DFT results

tetragonal YCo2Si2 (yttrium cobalt silicide) [I4/mmm] / a learned potential, Reuss's bound at 300 K, on a structure that the potential relaxed and DFT didn't / MLIP-predicted bulk modulus (Reuss average) at 300 K 146.2 GPa
monoclinic yttrium pentaphosphide [P21/m] / r²SCAN+rVV10 / ρ 3.34 g/cc / atomisation energy per atom 4.34 eV atom⁻¹
rhombohedral GaPSZn [R3m] / r2SCAN meta-GGA / cell volume per atom 20.0 A^3/atom
cubic Mn6Ni16P7 (manganese nickel phosphide) [Fm-3m] / r2SCAN meta-GGA / ρ 7.59 g/cc / energy relative to competing phases -29 meV atom⁻¹ / N(EF) 0.22 per eV per atom
hexagonal boron(III) chloride [P63/m] / HSE06+D3 / calculated direct gap Eg^dir 6.38 eV / ρ 1.85 g/cc; vs measured: BCl3 (hexagonal, P63): density = 1.8 g/cm³ (calculated from crystal structure)
monoclinic CrTa2S6 (chromium tantalum sulfide) [C2/m] / r2SCAN meta-GGA (remark: the magnetic order is undecided) / net spin moment 0.28 μ_B/atom
tetragonal GaAlSb2 (gallium aluminum antimonide) [I-42d] / derived from G₀W₀@HSE06 / one-shot GW bandgap correction ΔEg on top of HSE06 0.23 eV
Sr2FeH6 [Fm-3m] / r2SCAN meta-GGA / incompressibility 55 GPa
tetragonal Au2HgS4Si [I-42m] / r2SCAN meta-GGA / calculated band-gap energy 0.05 eV
zinc telluride / AFQMC on cohesion (against r²SCAN) / cohesive energy correction ΔE_coh from AFQMC 0.02 eV atom⁻¹
FeCd [P6/mmm] / r²SCAN+DMFT at 600 K with a fixed double counting, paramagnetic / paramagnetic DMFT band gap 0.0 eV / maximum instantaneous local moment along a single axis (DMFT) 2.48 μB / largest long-time local moment (z component, paramagnetic DMFT) 2.14 μB
half-Heusler InLiSn [F-43m] / r2SCAN meta-GGA / rigidity modulus 24 GPa / Young's modulus (Y) 59 GPa
rhombohedral Sc3MgCo8 intermetallic [R3m], (01-12) facet / r2SCAN meta-GGA / γ_surf 1.99 J/m2
B1 zirconium(III) nitride / the RPA on the bulk modulus (on r²SCAN's orbitals) / B_RPA 264 GPa; vs measured: bulk modulus = 248 GPa
rhombohedral RbNa2YI6 (rubidium sodium yttrium iodide) [R3], (10-17) facet / r²SCAN+rVV10 / γ_surf 0.20 J/m2
orthorhombic TiWB2 (titanium tungsten boride) [Amm2] / r2SCAN meta-GGA / rigidity modulus 239.6 GPa / Young's modulus (Y) 565 GPa